SG4 gives α-VIr (uniaxial strain ∥ [010]: +2.4%) a DOS within ~0.2 eV of EF of 0.743 states/eV per atom, an average band velocity magnitude at EF of 2.492 10⁵ m/s, an E_strain of 6.217 meV/atom and a longitudinal stress in uniaxial tension (+) or compression (−) of 6.218 GPa. PBEsol predicts that ZrTiAs (zirconium titanium arsenide) [I4/mmm] (P = 15 GPa) has a DOS within ~0.2 eV of EF of 0.522 states/eV per atom. r2SCAN+SOC predicts that the Rh-Sn-Pb compound Rh₂Sn₃Pb [Fmm2] has a DOS within ~0.2 eV of EF of 0.394 states/eV per atom. HSEsol predicts that rocksalt ZrN [Fm3̄m] (uniaxial strain ∥ [001]: -1.2%) has a DOS within ~0.2 eV of EF of 0.268 states/eV per atom, an average band velocity magnitude at EF of 12.30 10⁵ m/s, an E_strain of 3.452 meV/atom and a longitudinal stress in uniaxial tension (+) or compression (−) of -7.871 GPa. WC gives the Ba-Y compound BaY [Cmmm] a DOS within ~0.2 eV of EF of 1.780 states/eV per atom, an average band velocity magnitude at EF of 2.213 10⁵ m/s, a direction-averaged Drude plasma frequency of 3.068 eV and a (ρλ)_avg over directions of 15.87 10⁻¹⁶ Ω m². r2SCAN+SOC gives CdMgPtSb (cadmium magnesium platinum antimonide) [F4̄3m] a DOS within ~0.2 eV of EF of 0.535 states/eV per atom and an average band velocity magnitude at EF of 6.409 10⁵ m/s. vdW-DF3-opt1 gives the Ca-Zn-Ga compound Ca₂ZnGa [Fm3̄m] (with the lattice vectors of Ca₂AuGa) a DOS within ~0.2 eV of EF of 0.568 states/eV per atom and an average band velocity magnitude at EF of 6.570 10⁵ m/s. rSCAN gives the Y-Ni-Ga compound YNi₄Ga [Cmmm] a DOS within ~0.2 eV of EF of 0.545 states/eV per atom.